Calculated properties

- bare silicon (100) with p(2×2) dimer buckling, one impact of a neutral 5 eV F atom, perpendicular incidence, nominal impact point 0.1 Å from the topmost Si, incidence axis 0.10 Å from Si in the top layer and 1.82 Å from Si 1.4 Å below that layer, T_s = 0 K: r2SCAN molecular dynamics (remark: the total energy wasn't well conserved; one trajectory, not a mean) maximum E_recoil over all Si atoms of the slab 9.26 eV